First-principles data

compound, symmetry, case, theory, remark, result
Y2Cr3Al, "R-3m, no. 166", -, PBEsol+DMFT, -, largest local d moment surviving at long times in the paramagnet 0.991 μ_B; maximum equal-time d-shell moment 2.333 μ_B; quasi-particle mass in units of the bare band mass 1.686
FeNi2, "P-3m1, no. 164", -, PBEsol+DMFT, -, largest local d moment surviving at long times in the paramagnet 2.054 μ_B; maximum equal-time d-shell moment 2.497 μ_B
Mn2IrCo2PdGa2, P-4m2, -, PBEsol+DMFT, -, largest local d moment surviving at long times in the paramagnet 3.676 μ_B; maximum equal-time d-shell moment 3.817 μ_B
Hf2Ru6C, "Fm-3m, no. 225", -, PBEsol+DMFT, -, largest local d moment surviving at long times in the paramagnet 0.096 μ_B; maximum equal-time d-shell moment 1.521 μ_B; quasi-particle mass in units of the bare band mass 1.153
CrRh3, I4/mmm, "(100) surface, 5.6 Å film", PBEsol+DMFT, -, largest local d moment surviving at long times in the paramagnet 3.814 μ_B; maximum equal-time d-shell moment 4.008 μ_B
Ru2Co3(110) surface, "Immm, no. 71", thickness t = 8.4 Å, PBEsol+DMFT, -, largest local d moment surviving at long times in the paramagnet 1.011 μ_B; maximum equal-time d-shell moment 1.703 μ_B; quasi-particle mass in units of the bare band mass 2.158
Ag2NiGaF8, "Cmmm, no. 65", -, PBEsol+DMFT, -, largest local d moment surviving at long times in the paramagnet 1.901 μ_B; maximum equal-time d-shell moment 1.928 μ_B
alpha-nickel molybdate, "C2/m, no. 12", "point defect Mg_Ni (site 1 of 2), on 1 of 4 sublattice sites", PBEsol+DMFT, -, largest local d moment surviving at long times in the paramagnet 1.833 μ_B; maximum equal-time d-shell moment 1.887 μ_B
LaNi2O4, "I41/a, no. 88", -, PBEsol+DMFT, -, largest local d moment surviving at long times in the paramagnet 1.345 μ_B; maximum equal-time d-shell moment 1.600 μ_B
Mo2V2S3Te5, P3m1, "neutral Te vacancy (site 5 of 5), 36-atom cell", PBEsol+DMFT, -, largest local d moment surviving at long times in the paramagnet 1.194 μ_B; maximum equal-time d-shell moment 2.134 μ_B
FeAl2, "P4/mmm, no. 123", "point defect Ru_Fe, on 1 of 8 sublattice sites", PBEsol+DMFT, -, largest local d moment surviving at long times in the paramagnet 0.884 μ_B; maximum equal-time d-shell moment 1.819 μ_B
VPtGa, "Cmcm, no. 63", -, PBEsol+DMFT, -, largest local d moment surviving at long times in the paramagnet 1.532 μ_B; maximum equal-time d-shell moment 2.365 μ_B
Ni6Zn2N, Fm-3m, "(111) surface, 12.5 Å film", PBEsol+DMFT, -, largest local d moment surviving at long times in the paramagnet 0.156 μ_B; maximum equal-time d-shell moment 1.035 μ_B; quasi-particle mass in units of the bare band mass 1.583
Ni3Sb, "Pm-3n, no. 223", -, PBEsol+DMFT, -, largest local d moment surviving at long times in the paramagnet 0.118 μ_B; maximum equal-time d-shell moment 0.973 μ_B
Cd3Zn4O7, "Cm, no. 8", "point defect Cu_Zn (site 3 of 4), on 1 of 12 sublattice sites", PBEsol+DMFT, -, largest local d moment surviving at long times in the paramagnet 0.953 μ_B; maximum equal-time d-shell moment 0.981 μ_B
Co4Ni, "I4/m, no. 87", -, PBEsol+DMFT, -, largest local d moment surviving at long times in the paramagnet 0.873 μ_B; maximum equal-time d-shell moment 1.645 μ_B; quasi-particle mass in units of the bare band mass 2.435
Rb3RhF6, "P-1, no. 2", -, PBEsol+DMFT, -, largest local d moment surviving at long times in the paramagnet 0.000 μ_B; maximum equal-time d-shell moment 0.795 μ_B
MnPdS2, R-3m, "(11-20) surface, 4.7 Å film", PBEsol+DMFT, -, largest local d moment surviving at long times in the paramagnet 4.038 μ_B; maximum equal-time d-shell moment 4.144 μ_B
TiIr4Zn2Ga, "P4/mmm, no. 123", "point defect V_Ga⁰, 32 atoms per supercell", PBEsol+DMFT, -, largest local d moment surviving at long times in the paramagnet 0.047 μ_B; maximum equal-time d-shell moment 1.526 μ_B
CoPtF6, "R-3, no. 148", -, PBEsol+DMFT, -, largest local d moment surviving at long times in the paramagnet 2.894 μ_B; maximum equal-time d-shell moment 2.916 μ_B
Ba3ZrFe2O9, P-3m1, -, PBEsol+DMFT, -, largest local d moment surviving at long times in the paramagnet 3.871 μ_B; maximum equal-time d-shell moment 4.019 μ_B
BaV2P4O14, P-1, -, PBEsol+DMFT, -, largest local d moment surviving at long times in the paramagnet 1.965 μ_B; maximum equal-time d-shell moment 2.141 μ_B
Cr3NbTi2N6, "P3m1, no. 156", -, PBEsol+DMFT, -, largest local d moment surviving at long times in the paramagnet 2.696 μ_B; maximum equal-time d-shell moment 2.962 μ_B
ScNiAlO4, "Imma, no. 74", "point defect V_Al⁰, 28 atoms per supercell", PBEsol+DMFT, not the ground state, largest local d moment surviving at long times in the paramagnet 1.512 μ_B; maximum equal-time d-shell moment 1.679 μ_B